Within DFT (PBE), MoMgPb₂O₆ (space group C2/m) is found to have a shortest distance from Pb to another atom of 2.590 Å.